Simulation summary

Task: estimate the r2SCAN, averaged at 300 K result for Fe1 K1 S1 Se1 (C2/m, no. 12).
Answer: ⟨m_h*⟩ 1.36 mₑ

Task: estimate the HSE06 result for Cs2 Ni1 Te4 (Cmcm, no. 63).
Answer: calculated band gap 1.2 eV

Task: estimate the a calculation of effective masses (r2SCAN on HSE06+D3's structure, without spin-orbit coupling) result for Br1 Cd1 S2 Sb1 (C2/m, no. 12).
Answer: ⟨m_h*⟩ 1.27 mₑ, conduction-band density of states effective mass 1.11 mₑ, electron effective mass in the lightest direction 0.18 mₑ, maximum directional electron effective mass 3.80 mₑ, energy separation to the next conduction band at the CBM 0.67 eV and hole DOS mass 2.58 mₑ

Q: What does the Bethe-Salpeter equation (on r2SCAN's bands, from G0W0's gap) give for rock-salt CaS (Fm-3m) (gap: G0W0)?
A: The calculated E_opt (lowest bright exciton, QP gap from G0W0) is 5.03 eV.